First-principles data

freestanding ZrO2 membrane with (001) faces and 8 cation layers, derived from the tetragonal P42/nmc polymorph, indexed on a 3.6 × 3.6 × 5.2 Å cell, with 2 × (O replaced by 2 F) on each face per 26 Å² cell; one-shot HSE06 on r2SCAN+rVV10 orbitals and geometries (remark: not checked against measurements; the film left that phase as it relaxed, and what it became depends on the search; the k-mesh can miss a band edge); ionisation energy (mean of both faces): 9.34 eV; electron affinity E_vac − EC (avg. of both sides): 3.65 eV; calculated bandgap energy (counting any surface states): 5.70 eV